DFT results

Within PBE+U, FeO (I4̄m2, No. 119) (at 6 GPa) is found to have a net spin moment of 0.00 μ_B/atom. A 2D sheet of SbVTe₄ was studied in RPBE, where its net spin moment equals 0.18 μ_B/atom. MgPbSSe (R3m, No. 160) was studied in SevenNet-0 (machine-learned potential) (remark: without LO-TO splitting), where its maximum zone-center phonon frequency (no LO-TO splitting) equals 215 cm⁻¹. Within DFT (r2SCAN), Cs₂RbTaO₈ (I4̄2m, No. 121) is found to have a calculated Eg (direct) of 4.017 eV. Within DFT (PBE), Ce2S2Te (P-3m1) is found to have a net spin moment of 0.40 μ_B/atom. Within DFT (PBE), BiAlSe3 (R3c) is found to have a V/N of 25.8 Å³/atom. Within SevenNet-l3i5 (machine-learned potential), Zr3Mo3C4Si2 (P-3m1) is found to have a single-crystal elastic constant C44 of 122.3 GPa. ScCu (Pm-3m) (on the lattice of ScAg) was studied in MACE-MPA-0 (machine-learned potential), where its polycrystalline P-wave velocity equals 4.411 km s⁻¹, its transverse sound velocity vt of the polycrystalline aggregate equals 2.665 km s⁻¹ and its θD from the mean sound velocity equals 320.7 K.